Simulation summary

apatite-type Os₃Ba₅O₁₅Cl / hybrid DFT (HSE06) / theoretical band gap 2.30 eV
V₄CTe₅ in C2/m / hybrid DFT (HSE06) / theoretical band gap 0.00 eV